single Mo adatom on Al(111) with 0.25 ML Ti substituted into the top layer
functional: transition-state theory on PBEsol with r2SCAN+rVV10's prefactor
remark: not checked against measurements; the added element's arrangement is assumed; the prefactor is assumed, and may be tenfold off
rate per path of exchange with a surface atom (25 °C): 2.9 s⁻¹
rate per path of exchange with a surface atom (100 °C): 790 s⁻¹
rate per path of exchange with a surface atom (250 °C): 470000 s⁻¹
rate per path of exchange with a surface atom (400 °C): 1.6e+07 s⁻¹

Sb/Pd(100) (single adatom)
functional: transition-state theory on r2SCAN+rVV10 with PBEsol's prefactor
remark: this method missed its lab check on barriers; the slab's magnetism may be an artefact; the prefactor is assumed, and may be tenfold off
rate per path of exchange with a surface atom (25 °C): 2.6e-05 s⁻¹
rate per path of exchange with a surface atom (100 °C): 0.071 s⁻¹
rate per path of exchange with a surface atom (250 °C): 580 s⁻¹
rate per path of exchange with a surface atom (400 °C): 85000 s⁻¹

lone cobalt adatom on a pseudomorphic Ru monolayer film on Mo(110)
functional: transition-state theory on RPBE
remark: not checked against measurements; the adatom is partly embedded, or the surface buckles under it; probably depends on the cell's size; the added element's arrangement is assumed; the prefactor is assumed, and may be tenfold off
rate per path of exchange with a surface atom (25 °C): 2000 s⁻¹
rate per path of exchange with a surface atom (100 °C): 210000 s⁻¹
rate per path of exchange with a surface atom (250 °C): 4.3e+07 s⁻¹
rate per path of exchange with a surface atom (400 °C): 8.8e+08 s⁻¹

W/Fe(100) (single adatom)
functional: transition-state theory on r2SCAN+rVV10 with RPBE's prefactor
remark: this method missed its lab check on barriers; the prefactor is assumed, and may be tenfold off
rate per path of exchange with a surface atom (25 °C): 1400 s⁻¹
rate per path of exchange with a surface atom (100 °C): 89000 s⁻¹
rate per path of exchange with a surface atom (250 °C): 1e+07 s⁻¹
rate per path of exchange with a surface atom (400 °C): 1.4e+08 s⁻¹

single W adatom on Cu(111) with 0.25 ML Co substituted into the top layer
functional: transition-state theory on RPBE
remark: not checked against measurements; the adatom is metastable, as it's lower once it enters or rearranges the surface; the added element's arrangement is assumed; the prefactor is assumed, and may be tenfold off
rate per path of exchange with a surface atom (25 °C): 0.35 s⁻¹
rate per path of exchange with a surface atom (100 °C): 200 s⁻¹
rate per path of exchange with a surface atom (250 °C): 310000 s⁻¹
rate per path of exchange with a surface atom (400 °C): 1.9e+07 s⁻¹

a single Nb adatom on W(211)
functional: transition-state theory on RPBE with PBEsol's prefactor
remark: the same calculation in r2SCAN+rVV10 missed its lab check on barriers; the prefactor is assumed, and may be tenfold off
rate per path of exchange with a surface atom (25 °C): 7.5e-21 s⁻¹
rate per path of exchange with a surface atom (100 °C): 2.6e-14 s⁻¹
rate per path of exchange with a surface atom (250 °C): 7.5e-07 s⁻¹
rate per path of exchange with a surface atom (400 °C): 0.010 s⁻¹

one adsorbed Ta atom on a (111)-oriented Au substrate compressed by 1.5% along both in-plane directions
functional: transition-state theory on PBEsol
remark: not checked against measurements; the adatom is metastable, as it's lower once it enters or rearranges the surface; the prefactor is assumed, and may be tenfold off
rate per path of exchange with a surface atom (25 °C): 1e+09 s⁻¹
rate per path of exchange with a surface atom (100 °C): 7.3e+09 s⁻¹
rate per path of exchange with a surface atom (250 °C): 7.6e+10 s⁻¹
rate per path of exchange with a surface atom (400 °C): 3e+11 s⁻¹

W/Ir(110) (single adatom)
functional: transition-state theory on RPBE with PBEsol's prefactor
remark: the same calculation in r2SCAN+rVV10 missed its lab check on barriers; the prefactor is assumed, and may be tenfold off
rate per path of exchange with a surface atom (25 °C): 0.096 s⁻¹
rate per path of exchange with a surface atom (100 °C): 43 s⁻¹
rate per path of exchange with a surface atom (250 °C): 45000 s⁻¹
rate per path of exchange with a surface atom (400 °C): 2.1e+06 s⁻¹

Si/Mg(0001) (single adatom)
functional: transition-state theory on r2SCAN+rVV10
remark: this method missed its lab check on barriers; the prefactor is assumed, and may be tenfold off
rate per path of exchange with a surface atom (25 °C): 3e+07 s⁻¹
rate per path of exchange with a surface atom (100 °C): 3.3e+08 s⁻¹
rate per path of exchange with a surface atom (250 °C): 5.3e+09 s⁻¹
rate per path of exchange with a surface atom (400 °C): 2.5e+10 s⁻¹

Zn/Rh(110) (single adatom)
functional: transition-state theory on r2SCAN+rVV10 with PBEsol's prefactor
remark: this method missed its lab check on barriers; the slab's magnetism may be an artefact; the prefactor is assumed, and may be tenfold off
rate per path of exchange with a surface atom (25 °C): 1.5 s⁻¹
rate per path of exchange with a surface atom (100 °C): 420 s⁻¹
rate per path of exchange with a surface atom (250 °C): 250000 s⁻¹
rate per path of exchange with a surface atom (400 °C): 8.9e+06 s⁻¹

Ga/Pt(100) (single adatom)
functional: transition-state theory on PBEsol with r2SCAN+rVV10's prefactor
remark: the same calculation in r2SCAN+rVV10 missed its lab check on barriers; the prefactor is assumed, and may be tenfold off
rate per path of exchange with a surface atom (25 °C): 8.3 s⁻¹
rate per path of exchange with a surface atom (100 °C): 2000 s⁻¹
rate per path of exchange with a surface atom (250 °C): 1.1e+06 s⁻¹
rate per path of exchange with a surface atom (400 °C): 3.4e+07 s⁻¹

a single Ir adatom on Zr(0001)
functional: transition-state theory on PBEsol
remark: the same calculation in r2SCAN+rVV10 missed its lab check on barriers; the adatom is metastable, as it's lower once it enters or rearranges the surface; probably depends on the cell's size; the prefactor is assumed, and may be tenfold off
rate per path of exchange with a surface atom (25 °C): 0.00046 s⁻¹
rate per path of exchange with a surface atom (100 °C): 0.67 s⁻¹
rate per path of exchange with a surface atom (250 °C): 2700 s⁻¹
rate per path of exchange with a surface atom (400 °C): 270000 s⁻¹

lone cobalt adatom on a pseudomorphic Ru monolayer film on Ta(110)
functional: transition-state theory on RPBE
remark: not checked against measurements; it's partly embedded in the top layer; functionals disagree on its spin; the clean slab's structure differs between functionals; the added element's arrangement is assumed; the prefactor is assumed, and may be tenfold off
rate per path of exchange with a surface atom (25 °C): 3100 s⁻¹
rate per path of exchange with a surface atom (100 °C): 290000 s⁻¹
rate per path of exchange with a surface atom (250 °C): 5.5e+07 s⁻¹
rate per path of exchange with a surface atom (400 °C): 1.1e+09 s⁻¹